Computed values

crystal  case  method  remark  result
a free-standing (010) film of 10 cation layers cut from β (C2/m) Ga2O3  indexed on a 12.2 × 3.0 × 5.8 Å cell, with 2 H2O taken up on each face per 69 Å² cell  r2SCAN+rVV10  not checked against measurements; sensitive to the arrangement of H  average bond distance in metal layer 1 counting from the face with the higher vacuum energy 1.864 Å; average bond distance in metal layer 2 counting from the face with the higher vacuum energy 1.892 Å; average bond distance in metal layer 3 counting from the face with the higher vacuum energy 1.930 Å; average bond distance in metal layer 4 counting from the face with the higher vacuum energy 1.928 Å; average bond distance in metal layer 5 counting from the face with the higher vacuum energy 1.930 Å; average bond distance in metal layer 6 counting from the face with the higher vacuum energy 1.928 Å
free-standing (011) slab of monoclinic (P21/c) HfO₂ with 8 cation layers  3 added O (peroxo) per side per 37 Å² cell  r2SCAN+rVV10  not checked against measurements  mean cation–anion bond length in cation layer 1 (numbered from the surface, average of the two faces) 2.124 Å; mean cation–anion bond length in cation layer 2 (numbered from the surface, average of the two faces) 2.132 Å; mean cation–anion bond length in cation layer 3 (numbered from the surface, average of the two faces) 2.130 Å; mean cation–anion bond length in cation layer 4 (numbered from the surface, average of the two faces) 2.127 Å